DFT results

harmonic transition-state theory on r²SCAN+rVV10//rev-vdW-DF2 predicts that BH2OC(CF3)(CHC(CF3)(O))_ad → hfac_ad + BH2_ad at the rhodium (111) surface (hfac: hexafluoroacetylacetonate) (remark: the same calculation in rev-vdW-DF2 missed its lab check on barriers; the barrier may be far too high, as the path may not begin at the reactant's lowest pose; the slab's lower magnetic state isn't used) has a 300 °C reverse rate constant per site at unit coverages, log10(k/s⁻¹) of 7.4 and a log10 of the reaction probability per incident gas molecule at 300 °C of 0.0. PBEsol ΔSCF on r²SCAN+rVV10 geometries predicts that a C atom (in C4H12NSi; bonded to 3 H and Si; one of 2 alike) of the adsorbed product of the step N-H* + SiMe2(NMe2)2 → N-SiMe2(NMe2)* + HNMe2 on β-Si3N4(0001) with 6.0 NH2 and 6.0 NH per nm² (coverage 0.67 per nm²) (remark: its lab check passed, but had no case like this; the product may have lower forms) has a C 1s binding energy (referenced to the vacuum level of the adsorbate-free surface, calibrated to one measured line) of 288.32 eV. r²SCAN+rVV10 predicts that the reaction MoCl5 → MoCl4* + Cl* at a full inhibitor layer of (dimethylamino)trimethylsilane (bound by SiMe3(NMe2) → SiC5H14N* + ½ H2; 0.9 per nm²) on bare NiSi(010), in the setting Pnma, whose b is the shortest axis (1.13 nm² cell) (remark: an unconfirmed saddle; the slab has a lower form) has a transition-state Mo–Cl distance (reacting atoms) of 2.83 Å, a transition-state Mo–Si distance (reacting atoms) of 2.46 Å and a transition-state Cl–Si distance (reacting atoms) of 2.82 Å. a collision-limit estimate on ωB97M(2)//PBE0-D3(BJ) predicts that the gas-phase reaction Ga(dmp)3 → Ga(dmp)2 + dmp (dmp: 3-dimethylaminopropyl) (remark: not checked against measurements) has an upper limit of log10 k∞ (k∞ in s⁻¹) at 200 °C of -13.1, an upper limit of log10 k∞ (k∞ in s⁻¹) at 300 °C of -6.9 and an upper limit of log10 k∞ (k∞ in s⁻¹) at 400 °C of -2.6. DFT-r2SCAN predicts that monolayer SnS in the SnS-type structure (at +2% strain along the armchair axis with the other axis held, in a form with the polar displacement turned along the zigzag axis, on the polar form's lattice) (remark: not checked against measurements) has an energy relative to the polar phase of 284.58 meV per 4-atom cell. rev-vdW-DF2 gives the reaction CH2C(O)O* + O* → CHC(O)O* + OH* on Ir(211) (remark: this method missed its lab check) a barrier height from the separately adsorbed reactants of 1.73 eV. PBE0-D3(BJ)//ωB97X-D3(BJ) gives the gas-phase dissociative ionization e⁻ + GeH3Br → GeH2Br + H⁺ + 2 e⁻ (remark: not checked against measurements) a thermodynamic threshold energy at 0 K of 16.98 eV. r²SCAN on r²SCAN+rVV10 geometries gives a C atom (in a molecule with no bond to the surface; bonded to H and 2 C) of intact adsorbed hexafluoroacetylacetone (enol) on amorphous SiO2 surface with OH at an areal density of 4.1 nm⁻² (coverage 0.69 per nm²) (remark: one small patch, and a learned potential made the glass; the surface is metastable, as it has a lower form) a Bader effective charge of carbon in the ground state of 0.12 e, a Bader charge of C with the core hole (hole charge included) of -1.24 e and an adsorbate Bader electron gain in the core-hole state (overstates charge transfer) of 0.05. ωB97X-D3(BJ) gives gaseous CuCl(OH) (name: chloro(hydroxo)copper) a charge on the Cu atom from Hirshfeld population analysis (HPA) of 0.57 e, a charge on the Cl atom from Hirshfeld population analysis (HPA) of -0.35 e, a sum of Hirshfeld atomic charges over the OH ligand of -0.22 e, a Hirshfeld Nα − Nβ for the Cu atom of 0.55, a Hirshfeld Nα − Nβ for the Cl atom of 0.12 and a Hirshfeld spin on the coordinated OH group of 0.33. DFT-r2SCAN gives an O atom (bonded to 2 Ga and 1 Zn; 3.70 Å from the defect) at interstitial H (charge +1; as a hydroxyl; nearest metals In at 2.4 Å, Zn at 2.5 Å, Zn at 2.6 Å, In at 2.6 Å and Ga at 2.7 Å) in amorphous InGaZnO4 (remark: not checked against measurements; a learned potential made the glass; without the cell's charged background, about 0.2 eV higher per unit of positive charge; with the core hole its sign may differ) an O 1s binding energy shift in the initial-state approximation, relative to the O mean in the pristine film of 0.60 eV and an O 1s binding energy shift in the initial-state approximation, relative to the same atom without the defect of 0.14 eV. DFT (LDA) gives Pca2₁ Hf0.5Zr0.5O2 ((001) film at 0% biaxial strain, one quasi-random Hf16Zr16O64 cell, lowest unconstrained path found for polarization reversal in 32 formula units) (remark: not checked against measurements) a transition-state energy for polarization switching, relative to the initial polar state of 34.7 meV per formula unit. DFT-HSE06 gives an O vacancy near the interface of amorphous HfO2 on amorphous InGa3Zn2O8 (2.0 Å into the amorphous HfO2 from interface 1) (remark: one site in one model; one charge is only metastable; includes a wider rearrangement of the stack; a lower structure may be missing; this method missed its lab check) a Fermi level above the amorphous InGa3Zn2O8 VBM at which charge states +2 and +1 have equal formation energy of 5.24 eV and a Fermi level above the amorphous InGa3Zn2O8 VBM at which charge states +2 and 0 have equal formation energy of 4.65 eV. scalar-relativistic LDA gives an isolated pair of neutral Si and Rb atoms (lowest electronic state found, classical scattering by the repulsive part of the potential, by centre-of-mass energy) (remark: not checked against measurements) an elastic momentum-transfer cross section Qm at 100 eV of 3.94 Å², an elastic momentum-transfer cross section Qm at 300 eV of 2.20 Å², an elastic momentum-transfer cross section Qm at 1000 eV of 1.05 Å² and an elastic momentum-transfer cross section Qm at 3000 eV of 0.488 Å². HSE06-D3(BJ)//r²SCAN+rVV10 predicts that the reaction SnH3* → SnH* + H2(g) (elimination from an adsorbed fragment; the group's H leaves with one of its own H atoms) at two bonded surface atoms (Ge-SnH3 and Ge-H) on Ge(110) surface with its remaining dangling bonds terminated by H (1.36 nm² cell) (remark: not checked against measurements; the surface rearranged as it relaxed) has a reaction energy with products at infinite separation of 0.50 eV, a pre-desorption reaction energy (to adsorbed products) of 0.40 eV and a desorption energy of the gaseous product of 0.11 eV. PBE0-D3(BJ)/SMD//B3LYP-D4 predicts that hydrolytic cleavage of the gallium–arsenic bond of the GaAs model compound Ga(OH)2(H2O)-AsH2 facilitated by aqueous NH3 (3 further explicit waters, etchant at 1 mol/L, hydrolysis) (remark: this method missed its lab check; includes the metal's uptake of water; the metal may hold too few waters) has a Gibbs free energy of association of the separated reactants into the reactant complex at 25 °C of -27.1 kJ mol⁻¹, a Gibbs free energy of the first transition state (H transfer) relative to the separated reactants at 25 °C of 54.0 kJ mol⁻¹ and a ΔG of the product complex vs. separated reactants (25 °C) of -12.8 kJ mol⁻¹. transition-state theory on rev-vdW-DF2//r²SCAN+rVV10 gives the reaction BH* → B* + H* (decomposition of an adsorbed fragment; the group's H moves to a surface Si atom that is bonded to its site) bridging neighbouring atoms of two dimers in one row (Si and Si) on (001)-(2×1) surface of Si, clean away from the reaction site (2.36 nm² cell) (remark: r2SCAN+rVV10 missed its lab check on barriers; a higher saddle may lie on the way; a spin crossing wasn't calculated; a state with two lone dangling bonds may have a lower, spin-polarized form; its electronic state is in doubt; the surface rearranged as it relaxed) a log10 k (k in s⁻¹) at 400 °C of 0.3, a log10 k (k in s⁻¹) at 600 °C of 3.4, a log10 k (k in s⁻¹) at 800 °C of 5.4 and a log10 k (k in s⁻¹) at 1000 °C of 6.7. ωB97M-V/C-PCM//B3LYP-D4 predicts that the cleavage of the Si–Si bond in the Si cluster model Si(SiH3)2(OH)-SiH3 by HF in water (6 further explicit waters, etchant at 1 mol/L, an alternative to the lowest path found, associative path) (remark: this method missed its lab check) has an effective activation Gibbs energy at 25 °C (maximum rise above the lowest preceding minimum, reactants included) of 106.1 kJ mol⁻¹. DFT-PBEsol predicts that polar orthorhombic ZrO2 (space group 29) with cation-site Gd at 6.25% and compensating O vacancies on 1.56% of the O sublattice (stress-free, one quasi-random Zr30Gd2O63 cell, uniform polarization reversal with oxygen crossing the cation planes, through Pbcm) (remark: not checked against measurements) has a transition-state energy for polarization switching, relative to the initial polar state of 146.6 meV per formula unit, a ΔE between final and initial polarization states, E_final − E_initial, with dopants kept on their original sites of 14.8 meV per formula unit and a switched charge density along c divided by two (Ps) of 67.4 μC/cm². ωB97M-V//ωB97X-D3(BJ) predicts that the Nb(SiH3)F3⁻ + F dissociation channel of isolated Nb(SiH3)F4⁻ (remark: not checked against measurements) has a ΔE_diss(0 K) of 5.57 eV. transition-state theory on r²SCAN+rVV10 predicts that tricarbonyl(trimethylenemethane)ruthenium adsorbed on a full inhibitor layer of benzotriazole (bound by benzotriazole → C6H5N3*; 1.9 per nm²), less one molecule per cell, on bare Ru(0001) (1.57 nm² cell) (remark: not checked against measurements; with estimated vibrations) has an Arrhenius activation energy for molecular desorption (250 °C) of 3.80 eV, a log10 of the attempt frequency for molecular desorption in s⁻¹ at 250 °C of 18.2, a log10 of the molecular desorption rate constant in s⁻¹ at 150 °C of -27.1, a log10 of the molecular desorption rate constant in s⁻¹ at 250 °C of -18.5 and a log10 of the molecular desorption rate constant in s⁻¹ at 350 °C of -12.6. DFT-HSE06 gives the hydrogen-aluminum pair (H_i–Al_Mg) in MgO (Fm-3m) (in its lowest form at each charge) (remark: the pair may not be bound; not checked against measurements) a (2+/0) thermodynamic transition level above the valence band edge of 4.33 eV, a pressure coefficient of ε(+2/0) − EV of 12 meV/GPa and a d(EC − ET)/dp, +2/0 level of 52 meV/GPa. scalar-relativistic r²SCAN predicts that the isolated neutral Ne–Bi diatomic system (lowest electronic state found) has a HOMO eigenvalue at an interatomic distance of 1.2 Å of -3.83 eV, a HOMO eigenvalue at an interatomic distance of 1.3 Å of -3.73 eV, a HOMO eigenvalue at an interatomic distance of 1.4 Å of -3.70 eV, a HOMO eigenvalue at an interatomic distance of 1.5 Å of -3.70 eV, a HOMO eigenvalue at an interatomic distance of 1.6 Å of -3.73 eV and a HOMO eigenvalue at an interatomic distance of 1.8 Å of -3.82 eV. DFT-HSE06 gives copper on the zirconium site in monoclinic ZrO2 (charge 0, spin 1/2, about C1 symmetry, nucleus: Zr with 7 O at 2.04 to 2.27 Å, 4.74 Å from the atom with the most spin) (remark: hardly checked against measurements for such a metal; the isotropic part is numerically unsure by about 3 MHz; the isotropic part lacks core polarization) an A(⁹¹Zr) principal value (smallest in magnitude) of -1.98 MHz, a ⁹¹Zr hyperfine interaction tensor eigenvalue of second-largest magnitude of -2.05 MHz and a ⁹¹Zr hyperfine interaction tensor eigenvalue of greatest magnitude of -4.00 MHz. r²SCAN+rVV10//rev-vdW-DF2 gives the SiF3I–TiSi2(131) adsorption system (Strukturbericht C54 substrate, Si/Ti termination, Miller indices in the a < b < c setting) (remark: the same calculation in rev-vdW-DF2 missed its lab check on binding energies) a ΔG_ads (harmonic approximation, 200 °C, 10 Pa) of 0.29 eV, a ΔG_ads (harmonic approximation, 300 °C, 10 Pa) of 0.54 eV and a ΔG_ads (harmonic approximation, 400 °C, 10 Pa) of 0.78 eV.